Simulation summary

## Ag3Sn (space group I4/mmm)
AM05 results
remark: doubtful
electronic density of states near the Fermi level (within about 0.2 eV): 0.244 states/eV per atom
avg. Fermi velocity vF: 9.811 10⁵ m/s

## RuB2 (space group Pmmn), +2% uniaxial strain along [001], other dimensions held
AM05 results
electronic density of states near the Fermi level (within about 0.2 eV): 0.218 states/eV per atom

## GeNi2Si (space group Pmm2)
PBE results
electronic density of states near the Fermi level (within about 0.2 eV): 0.309 states/eV per atom
avg. Fermi velocity vF: 5.878 10⁵ m/s

## GeSe2 (space group P-3m1)
LDA results
electronic density of states near the Fermi level (within about 0.2 eV): 0.316 states/eV per atom
avg. Fermi velocity vF: 3.587 10⁵ m/s

## GePt2Si (space group P2_1/m), +1% biaxial strain in the (010) plane
PBE results
electronic density of states near the Fermi level (within about 0.2 eV): 0.276 states/eV per atom
strain energy per atom: 1.956 meV/atom
⟨σ∥⟩ (tension positive): 1.987 GPa

## As2Pt2Sr (space group P4/nmm), -2.4% biaxial strain in the (100) plane
WC results
electronic density of states near the Fermi level (within about 0.2 eV): 0.503 states/eV per atom

## CGe3Si3Sn (space group Cm)
PBEsol results
electronic density of states near the Fermi level (within about 0.2 eV): 0.181 states/eV per atom

## OsO3 (space group Pm-3m)
optB88-vdW results
electronic density of states near the Fermi level (within about 0.2 eV): 0.389 states/eV per atom
avg. Fermi velocity vF: 6.913 10⁵ m/s
Hill-averaged shear modulus GH: 120.1 GPa
modulus of elasticity (Hill average): 307.9 GPa
C11: 588.0 GPa
C12: 58.43 GPa

## Al2Bi3Ga2Sb (space group Pm)
PBEsol results
remark: doubtful
electronic density of states near the Fermi level (within about 0.2 eV): 0.309 states/eV per atom

## Au3CuSn4 (space group C2/m), +2% biaxial strain in the (001) plane, other dimensions held
optB88-vdW results
electronic density of states near the Fermi level (within about 0.2 eV): 0.373 states/eV per atom
strain energy per atom: 9.112 meV/atom
⟨σ∥⟩ (tension positive): 2.897 GPa

## Ti3Zn (space group Pmm2), +1.5% biaxial strain in the (001) plane, other dimensions held
PBEsol results
electronic density of states near the Fermi level (within about 0.2 eV): 1.067 states/eV per atom
avg. Fermi velocity vF: 1.446 10⁵ m/s
strain energy per atom: 3.886 meV/atom
⟨σ∥⟩ (tension positive): 3.787 GPa

## Li4Zn2PbSn (space group R-3m)
PBE results
electronic density of states near the Fermi level (within about 0.2 eV): 0.318 states/eV per atom